{"formula": "CuAuSrSi2(100)", "sg": "I-4m2, tetragonal", "case": "6.4-Å-thick slab", "xc": "r2SCAN+SOC", "surface energy σ [J/m^2]": 1.07}
{"formula": "HfSnSe2Te2", "sg": "P3m1", "xc": "r2SCAN+rVV10", "D(E) averaged from about 0.4 eV below to about 0.4 eV above E_F [states/eV per atom]": 0.170}
{"formula": "ZnTe", "sg": "F-43m, cubic", "case": "substitutional niobium impurity at the zinc site (Nb_Zn), substituted fraction x = 1/16", "xc": "DFT (r2SCAN)", "energy of substitution [eV]": 2.64}
{"formula": "HgCdTe2", "sg": "P21/c, monoclinic", "case": "sheet, 2-layer", "xc": "HSE12", "ionization potential (IP) [eV]": 5.87}
{"formula": "GaAuS2", "sg": "R-3m, rhombohedral", "xc": "DFT (r2SCAN)", "unit-cell parameter a [Å]": 3.605, "unit-cell parameter c [Å]": 21.50}
{"formula": "Sn2ZrSe6", "case": "neutral selenium antisite on the tin site (Se_Sn) in a sheet, pure-element reservoirs, 36-atom supercell", "xc": "DFT (r2SCAN)", "defect formation energy [eV]": 1.75}
{"formula": "AuAsTe", "case": "(010) film, thickness: approx. 8 Å, indexing: ordered cell, substitution: Bi for outermost As", "xc": "HSE03", "E_vac − E_F [eV]": 4.30}
{"formula": "SrH2F4", "sg": "Fddd, orthorhombic", "xc": "hybrid DFT (HSE06)", "median photon energy hν for optical transitions [eV]": 19.64}
{"formula": "InAu4Sc2Mg(11-20)", "sg": "R-3m, rhombohedral", "case": "9.4-Å-thick slab", "xc": "DFT (r2SCAN)", "D(E) averaged from about 0.2 eV below to about 0.2 eV above E_F [states/eV per atom]": 0.596}
{"formula": "Al7Ti3", "sg": "P-1, triclinic", "case": "substitutional tin impurity at the aluminum site (Sn_Al) (site 3 of 4), substituted fraction x = 1/21", "xc": "DFT (r2SCAN)", "energy of substitution [eV]": 0.84}
{"formula": "Al2Ti5CN2", "sg": "R-3m, rhombohedral", "case": "neutral nitrogen monovacancy (V_N), 40-atom supercell", "xc": "DFT (PBEsol)", "D(E) averaged from about 0.4 eV below to about 0.4 eV above E_F [states/eV per atom]": 0.465}
{"formula": "WMg3N4", "sg": "Pmn21, orthorhombic", "case": "substitutional vanadium impurity at the tungsten site, substituted fraction x = 1/4", "xc": "hybrid DFT (HSE06)", "remark": "doubtful: it includes the strain energy of another functional's geometry", "energy of substitution [eV]": 1.37}